First-principles data

- tetragonal YAg2 (space group I4/mmm), (100) surface, 5.4 Å thick film: PW91 E_vac − EF 3.6 eV
- hexagonal CuAl2SiN4 (space group P-6m2), (11-20) surface, 4.7 Å thick film: PET-MAD-S 1.6 (machine-learned potential) surface formation energy 2.1 J m-2
- monoclinic GeSi2 (space group C2/m), (100) surface, film thickness: 5.9 Å, termination: H: HSE06@PBE calculated band gap 2.2 eV
- cubic HfMo2 (space group Fd-3m), Ti_Hf, 1 out of 8: PET-OMat-S (machine-learned potential) energy of substitution 0.5 eV
- rhombohedral TiNbCN (space group R3m), (11-20) surface, 4.6 Å thick film: PBE E_vac − EF 3.6 eV
- AuCu2Sn (space group Ama2): SevenNet-l3i5 (machine-learned potential) (remark: doubtful: it relaxed to a cell whose proportions differ from the given one's by over 8%; without LO-TO splitting) highest Γ-point phonon frequency 172 cm-1
- hexagonal NbW3S8 (space group P-6m2), Se_S (site 3 of 4), 1 out of 24: LDA (remark: doubtful: it includes the strain energy of another functional's geometry) energy of substitution 0.8 eV
- monoclinic Al8GeP7 (space group Cm), small pair separation: r2SCAN (remark: doubtful: it includes the strain energy of another functional's geometry) defect–defect interaction energy (negative if attractive) -0.809 eV
- monoclinic PdIrGe (space group Pm): PBE (remark: doubtful: it includes the strain energy of another functional's geometry) formation energy -0.2 eV atom⁻¹
- GaS, neutral S-on-Ga antisite in a sheet, 36-atom cell: PBE total magnetic moment per cell 1 μB, largest local spin magnetic moment μ_spin 0.272 μB
- monoclinic WMoS2Se2 (space group Pm): PET-OMAD-S+D3(BJ) (machine-learned potential) VRH shear modulus G 47.49 GPa, Hill-averaged Young's modulus 117.8 GPa, Poisson's ratio νH in the Hill approximation 0.241
- orthorhombic Si2CN4 (space group Aea2): PBEsol calculated band gap 4.3 eV